Computed values

With rev-vdW-DF2//r2SCAN+rVV10, we obtain for an inhibitor layer of butanal (bound by butanal → C4H7O* + ½ H2) on clean (100)-oriented TiN surface (1.78 nm² of surface per supercell) (remark: r2SCAN+rVV10 missed its lab check on layers' densities and losses) a reaction energy per newly adsorbed molecule as the surface density rises from 4.5 to 5 molecules/nm² of -0.89 eV, a reaction energy per newly adsorbed molecule as the surface density rises from 5 to 5.6 molecules/nm² of -0.76 eV and a reaction energy per newly adsorbed molecule as the surface density rises from 5.6 to 6.2 molecules/nm² of -0.30 eV. With r2SCAN+rVV10 on rev-vdW-DF2 geometries, we obtain for an ordered monolayer of the phosphonic acid C4H11O3P (R-PO(OH)2 → RPO3H* + H*, R = butyl, H* on a surface anion) on clean anatase TiO2(101) surface (remark: not checked against measurements; a small difference, which magnifies errors; at one density or more, protons moved, so the layer isn't quite the equation's product) a ΔE_rxn per additional molecule for a coverage change from 3.45 to 5.17 nm⁻² (exothermic if negative) of -1.7 eV. Calculations on an ordered monolayer of the thiol C7H8S (R-SH → RS* + H*, R = benzyl, H* on a surface anion) on bare monoclinic HfO2(-111) with BEEF-vdW on rev-vdW-DF2 geometries (remark: not checked against measurements; a small difference, which magnifies errors; at one density or more, protons moved, so the layer isn't quite the equation's product) yield a ΔE_rxn per additional molecule for a coverage change from 2.29 to 4.58 nm⁻² (exothermic if negative) of -0.6 eV. With rev-vdW-DF2//r2SCAN+rVV10, we obtain for an inhibitor layer of pyridine (bound by pyridine → pyridine*) on Ru (0001), bare (1.57 nm² of surface per supercell) (remark: r2SCAN+rVV10 missed its lab check on layers' densities and losses) a reaction energy per newly adsorbed molecule as the surface density rises from 0 to 0.6 molecules/nm² of -2.45 eV, a reaction energy per newly adsorbed molecule as the surface density rises from 0.6 to 1.3 molecules/nm² of -2.28 eV, a reaction energy per newly adsorbed molecule as the surface density rises from 1.3 to 1.9 molecules/nm² of -2.06 eV, a reaction energy per newly adsorbed molecule as the surface density rises from 1.9 to 2.5 molecules/nm² of -1.83 eV and a reaction energy per newly adsorbed molecule as the surface density rises from 2.5 to 3.2 molecules/nm² of 0.54 eV.